DFT results

Compound, Symmetry, System, Method, Remark, Result
rhombohedral IrNi2AgO6, "R3, #146", "Co_Ni center (3-fold site), dopant: Co, 12.5%", DFT (LDA), -, electronic density of states near the Fermi level (within about 0.4 eV) 0.811 states/eV per atom; spin polarisation in the vicinity of the Fermi level -5.23 %; M_tot per cell 0.880 Bohr magnetons; highest spin moment of any atom 1.521 Bohr magnetons
Nb3TeCl7, P-3m1, -, r2SCAN+D3(BJ), -, harmonic mean of the directional hole effective masses 2.348 m₀
InGa2AlSb4, P-42m, "neutral Al interstitial, 32-atom cell, from the pure elements", r2SCAN+D4, -, E_f 2.59 eV
L12 PdCu3, -, "Sb_Pd center, 1 in every 8 substituted", DFT-HSE06, -, electronic density of states near the Fermi level (within about 0.4 eV) 0.208 states/eV per atom
orthorhombic Ca6PdAu5, "Cmmm, #65", "(010) surface, 15.1 Å thick film", DFT-HSE06, -, electronic density of states near the Fermi level (within about 0.2 eV) 0.496 states/eV per atom
Pt2Ni, I4/mmm, "(100) surface, 4.1 Å film", DFT-r2SCAN, -, nearest-neighbor distance averaged over all atoms 2.471 angstrom; z_max − z_min of the slab's atomic positions 2.639 angstrom; shortest interatomic contact 2.241 angstrom
Ag8Al, I4/mmm, "(100) surface, 17.1 Å film", DFT-PBEsol, -, E_surf 1.17 J/m^2
tetragonal Sr2AlO4, "I4/mmm, #139", "(001) surface, 6.2 Å thick film", DFT-PBEsol, -, E_surf 0.63 J/m^2
monoclinic Sr4RhAg, "C2/c, #15", "(110) surface, 14.3 Å thick film", DFT-HSE06, -, electronic density of states near the Fermi level (within about 0.2 eV) 0.567 states/eV per atom
rhombohedral Au5In, "R32, #155", -, DFT (LDA), doubtful, electronic density of states near the Fermi level (within about 0.4 eV) 0.333 states/eV per atom
Li6VSbO8, P2, -, DFT-r2SCAN, -, E_form -2.31 eV per atom
L12 CoPt3, -, "Au_Pt center, 1 in every 24 substituted", MVS, -, electronic density of states near the Fermi level (within about 0.4 eV) 1.061 states/eV per atom; spin polarisation in the vicinity of the Fermi level -66.02 %; highest spin moment of any atom 2.287 Bohr magnetons
monoclinic HfSi2, "P2_1/m, #11", -, DFT-r2SCAN, -, incompressibility 134 GPa
tetragonal Ti3Cu2Ga, "P4/mmm, #123", "(110) surface, 5.9 Å thick film", DFT-PBEsol, -, electronic density of states near the Fermi level (within about 0.2 eV) 1.261 states/eV per atom
tetragonal Y4ZnAl3, "P4/mmm, #123", -, DFT-PBEsol, -, incompressibility 68 GPa
orthorhombic Na2CdBr4, "Cmmm, #65", "Na_i^{×} center, 28-site supercell", DFT-r2SCAN, -, maximum atomic displacement in the host lattice 0.179 angstrom